Task: estimate the r²SCAN result for MgNb4S8 [P6_3/mmc].
Answer: shear modulus 44.8 GPa, Young's modulus 110 GPa, Poisson ratio 0.22, density 4.31 g/cm³, hydrostatic bulk modulus 59.3 GPa and universal anisotropy index 1.4

Task: estimate the r²SCAN result for Pt2AgIn [P4/mmm].
Answer: electrons per atom (filled shells, Pt 5d) 9.1, band centre from the Fermi level (filled shells, Pt 5d) -2.90 eV, electrons per atom (filled shells, Ag 4d) 9.8, band centre from the Fermi level (filled shells, Ag 4d) -4.84 eV, electrons per atom (filled shells, In 5s) 1.2 and band centre from the Fermi level (filled shells, In 5s) -6.30 eV